Computed values

excess carbon atom in a-W$_{64}$B$_{20}$N$_{16}$, mean across supercells by r2SCAN (remark: not checked against measurements; a cell of the glass isn't fully settled; the settled glass's own saddles weren't calculated, which makes the barrier unsure; an unconverged hop may be higher; a site's energy may be too low, if the glass itself settled; a most stable site has a host atom moved to another place, and a lower one may have been missed; a learned potential made the glass) → zero-point energy correction to the activation energy for diffusion -0.03 eV